DFT results

crystal, system, method, remark, result
TiN(111) with a complete O monolayer at the would-be N positions and 1/3 ML of H bound to O, "C atom (in C4H12N, which has no bond to the surface; bonded to 2 H, N and C) of reacted BuNH2 (turned into C4H12N (with H from the slab, with no bond to the surface)), surface concentration Γ = 1.08 nm⁻²", RPBE ΔSCF on r2SCAN+rVV10 geometries, "its lab check passed, but had no case like this; an idealized termination; other products may be lower; a charge-transfer final state, so the main line may lie higher", "core-level C 1s binding energy (from the Fermi level, calibrated to one measured line) 287.90 eV"
hydroxylated α-Al2O3(0001) surface with 15.3 bridging OH groups per nm², "C atom (bonded to 3 F and C) of intact adsorbed CF3COOH, surface concentration Γ = 0.73 nm⁻²", PBEsol ΔSCF on r2SCAN+rVV10 geometries, "its lab check passed, but had no case like this; partly dissociated, with a bond stretched by over 18%", "core-level C 1s binding energy (from the vacuum level of the adsorbate-free surface, calibrated to one measured line) 296.67 eV"
bare W(110), "C atom (bonded to H and 2 C, and to W of the surface; C-C 1.43 to 1.47 Å, C-surface W 2.20 Å; one of 3 alike) of intact adsorbed benzene, coverage 0.88 per nm²", r2SCAN ΔSCF on r2SCAN+rVV10 geometries, "its lab check passed, but had no case like this", "core-level C 1s binding energy (from the Fermi level, calibrated to one measured line) 283.83 eV"
amorphous SiO2 with 4.1 Si-CH3 groups/nm², "C atom (in a molecule with no bond to the surface; bonded to 2 H, C and Si) of intact adsorbed (3-aminopropyl)triethoxysilane, surface concentration Γ = 0.69 nm⁻²", PBEsol ΔSCF on r2SCAN+rVV10 geometries, "its lab check passed, but had no case like this; one small patch, and a learned potential made the glass", "core-level C 1s binding energy (from the vacuum level of the adsorbate-free surface, calibrated to one measured line) 288.87 eV"
clean RuAl(110), "C atom (bonded to 2 H, N and C) of intact adsorbed HNEtMe, surface concentration Γ = 1.00 nm⁻²", PBEsol ΔSCF on r2SCAN+rVV10 geometries, "its lab check passed, but had no case like this", "core-level C 1s binding energy (from the Fermi level, calibrated to one measured line) 286.15 eV"
clean Ru(0001), "C atom (bonded to 2 H and 2 C) of intact adsorbed 3-hexyne, surface concentration Γ = 0.99 nm⁻²", PBEsol ΔSCF on r2SCAN+rVV10 geometries, "its lab check passed, but had no case like this", "core-level C 1s binding energy (from the Fermi level, calibrated to one measured line) 284.63 eV"
gaseous hexafluoroacetylacetone (enol) (Hhfac), "C atom (bonded to 3 F and C; C-F 1.34 Å, C-C 1.52 Å), isolated molecule", r2SCAN ΔSCF on r2SCAN+rVV10 geometries, -, "core-level C 1s binding energy (from the vacuum level, calibrated to one measured line) 299.11 eV; core-level C 1s binding-energy shift (relative to C bonded to 4 H in gaseous CH4) 8.27 eV; initial-state part of the C 1s shift (relative to C bonded to 4 H in gaseous CH4) 8.48 eV; final-state (screening) part of the C 1s shift (relative to C bonded to 4 H in gaseous CH4) -0.21 eV"
"Si(100)(2×1) with 0.5 ML OH and 0.5 ML H paired on each dimer, with OH confined to one side of the row", "C atom (in C4H8O; bonded to 3 H and C) of reacted butanal (inserted into a surface Si-Si bond), surface concentration Γ = 0.85 nm⁻²", PBEsol ΔSCF on r2SCAN+rVV10 geometries, other products may be lower, "core-level C 1s binding energy (from the vacuum level of the adsorbate-free surface, calibrated to one measured line) 289.45 eV"
amorphous HfO2 with 6.7 OH groups/nm², "C atom (bonded to 3 H and Si; one of 3 alike) of intact adsorbed SiMe3(OMe), surface concentration Γ = 0.84 nm⁻²", PBEsol ΔSCF on r2SCAN+rVV10 geometries, "its lab check passed, but had no case like this; one small patch, and a learned potential made the glass", "core-level C 1s binding energy (from the vacuum level of the adsorbate-free surface, calibrated to one measured line) 288.96 eV"
clean Mo(110), "C atom (in CH3; bonded to 3 H, and to 3 Mo of the surface) of the adsorbed product of the step InMe3 → InMe2* + Me*, surface concentration Γ = 0.89 nm⁻²", PBEsol ΔSCF on r2SCAN+rVV10 geometries, "its lab check passed, but had no case like this; the product may have lower forms", "core-level C 1s binding energy (from the Fermi level, calibrated to one measured line) 284.31 eV"
amorphous InGaZnO4 with 6.9 OH groups/nm², "C atom (bonded to 3 H and N; one of 8 alike) of intact adsorbed Ti(NMe2)4, surface concentration Γ = 0.86 nm⁻²", r2SCAN ΔSCF on r2SCAN+rVV10 geometries, "its lab check passed, but had no case like this; one small patch, and a learned potential made the glass; the surface is metastable, as it has a lower form", "core-level C 1s binding energy (from the vacuum level of the adsorbate-free surface, calibrated to one measured line) 290.45 eV"
clean Rh(111), "C atom (bonded to H, 2 C and Mg; one of 5 alike) of intact adsorbed MgCp2, surface concentration Γ = 1.01 nm⁻²", r2SCAN ΔSCF on r2SCAN+rVV10 geometries, "its lab check passed, but had no case like this; partly dissociated, with a bond stretched by over 18%; at best metastable, as a reacted form is lower; a charge-transfer final state, so the main line may lie higher", "core-level C 1s binding energy (from the Fermi level, calibrated to one measured line) 284.37 eV"
β-Si3N4 (0001) surface without adsorbates, "C atom (in C4H11NSi; bonded to 3 H and N; C-N 1.51 Å) of reacted SiMe3(NMe2) (split into C4H11NSi (on N and Si), H (on N) and CH3 (on Si)), surface concentration Γ = 0.67 nm⁻²", HSE06 ΔSCF on r2SCAN+rVV10 geometries, "its lab check passed, but had no case like this; the surface is metastable, as it has a lower form; other products may be lower", "core-level C 1s binding energy (from the vacuum level of the adsorbate-free surface, calibrated to one measured line) 291.85 eV"
"bare NiSi(010), in the setting Pnma, whose b is the shortest axis", "C atom (bonded to 3 H and Al, and to Ni of the surface; C-Al 2.14 Å, C-surface Ni 2.15 Å) of intact adsorbed AlMe3, coverage 0.89 per nm²", RPBE ΔSCF on r2SCAN+rVV10 geometries, "its lab check passed, but had no case like this; the thin slab distorts; the surface is metastable, as it has a lower form; at best metastable, as a reacted form is lower", "core-level C 1s binding energy (from the Fermi level, calibrated to one measured line) 283.80 eV"
clean NiAl(110), "C atom (bonded to 3 H and Al; one of 2 alike) of intact adsorbed AlMe2(OiPr), surface concentration Γ = 1.08 nm⁻²", RPBE ΔSCF on r2SCAN+rVV10 geometries, "its lab check passed, but had no case like this", "core-level C 1s binding energy (from the Fermi level, calibrated to one measured line) 282.97 eV"
Ir(111) surface with a 1/4 ML (2×2) oxygen overlayer in fcc hollow sites, "C atom (bonded to 2 H, C and Al; one of 3 alike) of intact adsorbed AlEt3, surface concentration Γ = 0.98 nm⁻²", PBEsol ΔSCF on r2SCAN+rVV10 geometries, "its lab check passed, but had no case like this; at best metastable, as a reacted form is lower", "core-level C 1s binding energy (from the Fermi level, calibrated to one measured line) 282.72 eV"